Computed values

According to rMS-RPBEl, In$_{4}$AlAsSb$_{4}$ (R3m) has a D(E) averaged from about 0.2 eV below to about 0.2 eV above E$_{F}$ of 0.035 states/eV per atom.
At the DFT (PBEsol) level, AuIn$_{3}$Bi$_{3}$ (Fmm2) (cell parameters taken from CuIn$_{3}$Bi$_{3}$) shows a D(E) averaged from about 0.2 eV below to about 0.2 eV above E$_{F}$ of 0.445 states/eV per atom.
According to DFT (r2SCAN), A15 Mo$_{3}$Pt (ε$_{biax}$ = +2% in the (001) plane, all other strains zero) has a D(E) averaged from about 0.2 eV below to about 0.2 eV above E$_{F}$ of 1.086 states/eV per atom, an elastic strain energy of 23.81 meV per atom and an average in-plane stress (σ$_{xx}$ + σ$_{yy}$)/2 (tensile > 0) of 11.99 GPa.
According to PBEsol+SOC, Nb$_{2}$MnFeIr$_{2}$Al$_{2}$ (P-4m2) has a D(E) averaged from about 0.2 eV below to about 0.2 eV above E$_{F}$ of 0.273 states/eV per atom, a largest atomic spin magnetic moment of 1.195 μB and a magnitude of the largest atomic orbital magnetic moment of 0.014 μB.
At the SCAN level, alpha′-Ag3In (Pm-3m) (-1.2% uniaxial strain along [110]) shows a D(E) averaged from about 0.2 eV below to about 0.2 eV above E$_{F}$ of 0.283 states/eV per atom and an average band velocity magnitude at E$_{F}$ of 12.81 10⁵ m/s.
According to OFR2, Heusler MnCo$_{2}$Sb (Fm-3m) has a D(E) averaged from about 0.2 eV below to about 0.2 eV above E$_{F}$ of 0.210 states/eV per atom, an average band velocity magnitude at E$_{F}$ of 7.602 10⁵ m/s, a spin polarisation near the Fermi level of 99.40 % and a largest atomic spin magnetic moment of 3.519 μB.
According to r²SCAN+SOC, Cd$_{6}$SnSiNF (F-43m) (remark: doubtful) has a D(E) averaged from about 0.2 eV below to about 0.2 eV above E$_{F}$ of 0.300 states/eV per atom.
At the DFT (PBEsol) level, a two-dimensional (2D) nanosheet of ZrReS$_{4}$ (cell parameters taken from MoReS$_{4}$) shows a D(E) averaged from about 0.2 eV below to about 0.2 eV above E$_{F}$ of 0.582 states/eV per atom.
At the DFT (PBEsol) level, CaTl$_{2}$Bi$_{2}$ (P6$_{3}$/mmc) shows a D(E) averaged from about 0.2 eV below to about 0.2 eV above E$_{F}$ of 0.281 states/eV per atom, a Voigt–Reuss–Hill shear modulus of 9.63 GPa, a Hill Young's modulus E$_{H}$ of 26.07 GPa, an elastic stiffness constant C$_{11}$ of 43.68 GPa, an elastic stiffness constant C$_{12}$ of 22.69 GPa and an elastic stiffness constant C$_{13}$ of 23.47 GPa.
At the DFT (r2SCAN) level, Pd3GeSe5 (R3) shows a D(E) averaged from about 0.2 eV below to about 0.2 eV above E$_{F}$ of 0.342 states/eV per atom.
According to r²SCAN+SOC, YFeB (P4/nmm) (at 16 GPa) has a D(E) averaged from about 0.2 eV below to about 0.2 eV above E$_{F}$ of 0.644 states/eV per atom, a largest atomic spin magnetic moment of 1.186 μB and a magnitude of the largest atomic orbital magnetic moment of 0.027 μB.
At the DFT (PBEsol) level, ZnHgSb (P63mc) (on the lattice of ZnAuSb) (remark: doubtful) shows a D(E) averaged from about 0.2 eV below to about 0.2 eV above E$_{F}$ of 0.327 states/eV per atom.
At the OFR2 level, Nb2TaSiGe5 (C2) shows a D(E) averaged from about 0.2 eV below to about 0.2 eV above E$_{F}$ of 0.374 states/eV per atom.
At the DFT (r2SCAN) level, ZrPd7 (Fm-3m) (at 3 GPa) shows a D(E) averaged from about 0.2 eV below to about 0.2 eV above E$_{F}$ of 0.722 states/eV per atom, a Voigt–Reuss–Hill shear modulus of 66.59 GPa, a Hill Young's modulus E$_{H}$ of 179.8 GPa, an elastic stiffness constant C$_{11}$ of 247.8 GPa, an elastic stiffness constant C$_{12}$ of 176.1 GPa and an elastic stiffness constant C$_{44}$ of 100.7 GPa.
According to optPBE-vdW, Ta$_{4}$B$_{3}$P (R-3m) has a D(E) averaged from about 0.2 eV below to about 0.2 eV above E$_{F}$ of 0.238 states/eV per atom.
At the hybrid DFT (HSE06) level, Ge$_{2}$Ga$_{2}$S$_{5}$ (P-3m1) shows a D(E) averaged from about 0.2 eV below to about 0.2 eV above E$_{F}$ of 0.051 states/eV per atom.